HgCN2 (R-3m) was studied in PBEsol, where its K0 equals 89 GPa.